lead zirconium titanium oxide (Pb3ZrTi2O9) in Cm, no. 8 by GGA-PBEsol → shortest distance from Zr to its first shell of neighbours 1.969 Å, longest distance from Zr to its first shell of neighbours 2.295 Å
cobalt hafnium zirconium silicide (Co4HfZrSi4) in C2/m, no. 12 by GGA-PBE → shortest distance from Zr to its first shell of neighbours 2.889 Å, longest distance from Zr to its first shell of neighbours 3.054 Å